With r²SCAN, we obtain for vacancy-mediated migration of antimony in trigonal NTa2 (No. 162) (substituting for Ta, as a complex with a vacant Ta site) a q_Bader(Sb) at the transition state of -0.02 e, a transition-state antimony magnetic moment of 0 μ_B, a relaxation volume at the saddle point of 4.4 Å^3, a minimum Sb-N distance at the transition state of 2.25 Å and a minimum Sb-Ta distance at the transition state of 2.82 Å.